{"compound": "NiAg7Au4In4", "space_group": "P-43m, no. 215", "method": "PBEsol", "spectral reflectance at 589 nm [%]": 69.19, "absorption index k at 589 nm": 3.804, "absorption index k at 193 nm": 1.487}
{"compound": "Ge3Si3C2", "space_group": "Pm", "method": "optPBE-vdW", "spectral reflectance at 589 nm [%]": 40.57, "index of refraction n for 589 nm light": 4.339, "absorption index k at 589 nm": 0.835, "index of refraction n for 193 nm light": 1.279, "absorption index k at 193 nm": 2.774}
{"compound": "La2VAsO8", "space_group": "I-4m2", "method": "HSE06+BSE", "spectral reflectance at 589 nm [%]": 11.01, "index of refraction n for 589 nm light": 1.993}
{"compound": "HfZr3O8", "space_group": "I-42m, no. 121", "system": "point defect Hf_i⁰, 24-atom supercell", "method": "r2SCAN", "remark": "doubtful: two programs disagree under PBEsol", "spectral reflectance at 589 nm [%]": 38.99, "absorption index k at 589 nm": 2.037}
{"compound": "Ga2GeO5", "space_group": "Pnnm, no. 58", "method": "HSE06+BSE", "spectral reflectance at 589 nm [%]": 9.414, "index of refraction n for 589 nm light": 1.885}
{"compound": "HfCoNi3Ga3", "space_group": "I212121, no. 24", "method": "PBEsol", "spectral reflectance at 589 nm [%]": 47.93, "index of refraction n for 589 nm light": 3.346, "absorption index k at 589 nm": 2.610, "index of refraction n for 193 nm light": 1.683, "absorption index k at 193 nm": 2.280}
{"compound": "Li3ZnAg3", "space_group": "Amm2, no. 38", "method": "PBEsol", "remark": "doubtful: it relaxed to a cell whose proportions differ from the given one's by over 8%", "spectral reflectance at 589 nm [%]": 88.78, "index of refraction n for 589 nm light": 0.562, "absorption index k at 589 nm": 4.196, "index of refraction n for 193 nm light": 0.777, "absorption index k at 193 nm": 1.361}
{"compound": "Ta3NbSeS11", "space_group": "Pm, no. 6", "method": "r²SCAN+D3(BJ)", "spectral reflectance at 589 nm [%]": 39.02, "index of refraction n for 589 nm light": 4.104, "absorption index k at 589 nm": 0.934, "index of refraction n for 193 nm light": 1.937, "absorption index k at 193 nm": 2.249}